At the DFT-PBEsol level, TlSe-type GaInTe2 [I4/mcm] (1 GPa) (remark: without LO-TO splitting) shows a highest-frequency Γ mode without LO–TO splitting of 221 cm⁻¹.

At the PET-OMAD-S (machine-learned potential) level, In2Ga2PAs3 [R3m] shows a lowest zone-center optical phonon frequency (negative if imaginary) of 35.51 cm⁻¹.

At the PBEsol+SOC level, cobalt silicide (Co4Si) [I4/m] shows a total magnetic moment per atom of 0.9 μ_B/atom.

At the evGW0@PBEsol level, Zr3S4Se2 [P3m1] shows a computed band-gap energy of 1.5 eV.

At the DFT (r2SCAN) level, CdSrNBr [R-3m] shows a lowest zone-center optical phonon frequency (negative if imaginary) of 13.83 cm⁻¹, an average high-frequency dielectric constant of 5.754 and an isotropically averaged refractive index n(λ → ∞) of 2.399.

According to hybrid DFT (HSE06), Pb3CdS3Se [R3m] (at the lattice parameters of MgPb3S3Se) has a lowest zone-center optical phonon frequency (negative if imaginary) of 39.83 cm⁻¹.

At the MS1 level, lutetium copper selenide (LuCuSe2) [C2/m] (remark: doubtful: it includes the strain energy of another functional's geometry) shows a ΔHf of -1.2 eV atom⁻¹.

According to DFT-PBEsol, FrK4Br5 [Immm] (remark: without LO-TO splitting) has a highest-frequency Γ mode without LO–TO splitting of 138 cm⁻¹.

According to hybrid DFT (HSE06), the Rh-Cu compound Rh2Cu3 [R-3m] (biaxially strained by +0.5% in the (0001) plane) has an atomic volume of 13 Å^3/atom.

At the hybrid DFT (HSE06) level, platinum monogermanide [P4/nmm] shows a computed band-gap energy of 0.0 eV. When PtGe (phase not stated) is measured, the band gap is 0 eV (a metal, no gap).

According to r2SCAN+D3(BJ), InNa2AsI6 [R3] has an atomic volume of 38 Å^3/atom.

At the r2SCAN+rVV10 level, Zn3Pb3Te5Se [Cm] shows an a of 7.364 Å, a lattice parameter b of 12.75 Å, a cell parameter along the c axis of 8.807 Å, a ρ of 6.413 g/cm^3, a mean nearest-neighbor separation of 2.698 Å and a conventional-cell β of 106.1 deg.

According to PET-OMat-S (machine-learned potential), HgZn6S6Se [R3m] has a ΔHf of -0.7 eV atom⁻¹.

At the DFT-PBEsol level, the Mg-Rh-Cu compound Mg4RhCu [I422] (remark: without LO-TO splitting) shows a highest-frequency Γ mode without LO–TO splitting of 289 cm⁻¹.

At the hybrid DFT (HSE06) level, Li2Tl2STe3 [C2] (-0.5% biaxial strain in the (001) plane) shows an a of 13.79 Å, a lattice parameter b of 6.357 Å, a cell parameter along the c axis of 6.263 Å, a ρ of 5.611 g/cm^3, a mean nearest-neighbor separation of 2.588 Å and a min. Tl–1NN distance of 2.589 Å.

According to PET-OMAD-S (machine-learned potential), Hg2Zn4S3Se3 [P3m1] (+2% uniaxial strain along [0001]) has an atomic volume of 23 Å^3/atom.

According to RPA@PBEsol, cobalt aluminum germanide (Co2Al2Ge) [P-3m1] (remark: doubtful: it includes the strain energy of another functional's geometry) has a ΔHf of -0.3 eV atom⁻¹.

At the DFT-PBEsol level, cadmium mercury sulfide (CdHgS2) [P-4m2] shows a lowest zone-center optical phonon frequency (negative if imaginary) of 24.77 cm⁻¹.

At the DFT (r2SCAN) level, nickel aluminum silicide (NiAl4Si) [P4/mmm] (at the lattice parameters of PtAl4Si) shows a mean nearest-neighbor separation of 2.524 Å and an average Ni-site bond length (8 nearest neighbors) of 2.501 Å.

At the DFT (r2SCAN) level, magnesium zinc oxide (Mg3Zn4O7) [R3m] (+3% biaxial (0001) strain at constant perpendicular cell length) shows a mean nearest-neighbor separation of 2.000 Å, a min. Mg–1NN distance of 2.003 Å and a first-shell Mg bond distance (max.) of 2.021 Å.

According to DFT (r2SCAN), the Sc-Ni-Al-In compound Sc2Ni8AlIn [Immm] has an electronic density of states near the Fermi level (within about 0.4 eV) of 0.705 states/eV per atom, a maximum zone-centre phonon frequency ω_max of the modelled cell of 455.4 cm⁻¹ and a mixing enthalpy with respect to Cmmm ScNi4Al and Cmmm ScNi4In of -0.224 meV atom⁻¹.

According to WC, Zr2Ta2CN [P3m1] has an electronic density of states near the Fermi level (within about 0.2 eV) of 0.612 states/eV per atom.

According to r2SCAN-L, Pd2CuSn [P4/mmm] has an electronic density of states near the Fermi level (within about 0.2 eV) of 0.418 states/eV per atom and a mean Fermi speed of 6.547 10⁵ m/s.

According to hybrid DFT (HSE06), the Ba-Ca-Ag-Sn compound BaCaAg2Sn2 [Imm2] (biaxially strained by -2.25% in the (100) plane) has an atomic volume of 27 Å^3/atom.

According to hybrid DFT (HSE06), the Ta-W-Mo compound Ta2WMo [Fm-3m] has a lowest zone-center optical phonon frequency (negative if imaginary) of 173.5 cm⁻¹.

According to HSE06+D3(BJ), copper vanadium sulfide (Cu2VS4) [P-42m] (+2.4% biaxial (001) strain at constant perpendicular cell length) has a computed band-gap energy of 0.0 eV.

According to optB88-vdW, Pb5S3Te2 [C2/m] (remark: doubtful) has a CBM effective mass of 0.15 m₀.

At the DFT (r2SCAN) level, Li6AsSb [P-6m2] shows a ΔHf of -0.8 eV atom⁻¹.

According to BEEF-vdW, ruthenium tungsten nitride (RuWN) [Imma] has an atomic volume of 12 Å^3/atom.

At the PBEsol+SOC level, calcium iridium copper nitride (Ca2IrCuN2) [Pmmm] shows an electronic density of states near the Fermi level (within about 0.2 eV) of 0.327 states/eV per atom.

At the hybrid DFT (HSE06) level, vanadium tungsten silicide (V6WSi) [Pm-3] shows a bulk modulus B of 220 GPa.

At the HSE06+D3(BJ) level, Zr2SnS2Se4 [P3m1] (-1.2% uniaxial strain along [11-20]) shows a computed band-gap energy of 0.7 eV.